{"formula": "InAl2P2As", "sg": "P3m1", "xc": "PBE", "remark": "doubtful", "effective mass of electrons [m_0]": 0.36}
{"formula": "rock salt barium sulphide", "case": "external pressure of 1.5 GPa", "xc": "LDA", "K0 [GPa]": 58, "lab value": "BaS (Fm-3m): bulk modulus = 55.1 GPa (powder, isothermal, pressure derivative assumed 5.5, static compression)"}
{"formula": "cubic zinc(II) selenide", "xc": "PBEsol", "second-order elastic constant C44 [GPa]": 39.61, "νH": 0.310, "longitudinal wave velocity of the polycrystalline aggregate [km/s]": 4.404, "S-wave velocity of the polycrystalline material [km/s]": 2.312, "Debye temperature from elastic constants [K]": 273.5, "lab value": "C44 = 40.7 GPa (cubic, single crystal, 298 K), Poisson's ratio = 0.28 (polycrystal, CVD), longitudinal speed of sound = 4.37 km/s, transverse speed of sound = 2.46 km/s, Debye temperature = 273 K (cubic, 300 K)"}
{"formula": "rock-salt ZrN", "sg": "Fm-3m", "case": "-1% biaxial strain in the (001) plane", "xc": "r²SCAN", "remark": "without LO-TO splitting", "highest optical phonon frequency at Γ [1/cm]": 515}